DFT results

When BaLuZn$_2$Ge$_2$ [P$\bar{3}$m1, no. 164] is calculated with r2SCAN meta-GGA, the density is 7.09 g/cm³, the cohesive energy is 3.44 eV/atom and the states at Fermi level is 0.559 per eV per atom.
We ran r2SCAN meta-GGA on MgBe2P2 [P-3m1] and found that its density is 2.42 g/cm³, its energy above competing phases is -80 meV/atom and its cohesive energy is 3.80 eV/atom.
When CsPd3PbTe2 [R-3m] is calculated with r2SCAN meta-GGA, the density is 6.61 g/cm³, the energy above competing phases is 93 meV/atom, the cohesive energy is 3.42 eV/atom and the states at Fermi level is 0.41 per eV per atom.
We ran DFT-LDA on AgI [F$\bar{4}$3m, no. 216] and found that its density is 6.09 g/cm³. In experiments on AgI (F-43m), the density is 5.69 g/cm³ (miersite, cubic, 298 K, X-ray cell volume).